Simulation summary

With DFT-PBEsol, we obtain for tetragonal CdAu2GeTe4 [I-42m, no. 121] an E_form of -0.05 eV atom⁻¹.
With MACE-MPA-0 (machine-learned potential), we obtain for hexagonal calcium platinum oxide CaPtO3 [P6322, no. 182] an E_form of -1.69 eV atom⁻¹.
Experiment gives CdSnAs2 (I-42d) a formation enthalpy of -60.7 kJ/mol. With DFT-HSE06, we obtain for monoclinic cadmium tin arsenide CdSnAs2 [Cm, no. 8] (remark: doubtful: it includes the strain energy of another functional's geometry) an E_form of -0.13 eV atom⁻¹.
With PBE+U, we obtain for orthorhombic tantalum ruthenium manganese oxide TaRuMn2O8 [Imm2, no. 44] an E_form of -2.19 eV atom⁻¹.
Calculations on orthorhombic ScCa3NSb2 [Immm, no. 71] with DFT-HSE06 (remark: doubtful: it includes the strain energy of another functional's geometry) yield an E_form of -1.29 eV atom⁻¹.
Calculations on triclinic GaAlLi2SSe3 [P1, no. 1] with AM05 (remark: doubtful: it includes the strain energy of another functional's geometry) yield an E_form of -1.03 eV atom⁻¹.
As measured, VO (NaCl type, Fm-3m) has a formation enthalpy of -420 kJ/mol. With revTPSS, we obtain for cubic vanadium oxide VO [F-43m, no. 216] (remark: not the ground state) an E_form of -1.59 eV atom⁻¹.
With r²SCAN+D3(BJ), we obtain for SbAsTe3 [C2/m] an E_form of -0.04 eV atom⁻¹.
Calculations on monoclinic Mg3Hg2Se3Te2 [Cm, no. 8] with DFT-HSE06 yield an E_form of -0.85 eV atom⁻¹.
Calculations on tetragonal barium ruthenium lead sulfide Ba2RuPbS6 [P4/mmm, no. 123] with SCAN+rVV10 (remark: doubtful: it includes the strain energy of another functional's geometry) yield an E_form of -0.97 eV atom⁻¹.
Calculations on Co8Ni [I4/mmm] with TM (remark: doubtful: it includes the strain energy of another functional's geometry) yield an E_form of 0.01 eV atom⁻¹.
Calculations on trigonal GeSi5 [P3m1, no. 156] with DFT (LDA) (remark: doubtful: it includes the strain energy of another functional's geometry) yield an E_form of 0.02 eV atom⁻¹.